DFT results

Formula	Symmetry	Case	Method	Result
In3AlAs4	Pm	ordering with P1 symmetry, 42% of pairs unlike	HSE06@PBE	calculated band gap 0.73 eV
Ca2LaRuO6	C2/m	-	r²SCAN	magnetic moment 0.30 μ_B/atom
BaSrPt2Ga3	Cm	-	r²SCAN	mean bond length between the Ga site and its 6 nearest neighbours 2.713 Å
Ni4Ag3	I4/mmm	-	BEEF-vdW	magnetic moment 0.29 μ_B/atom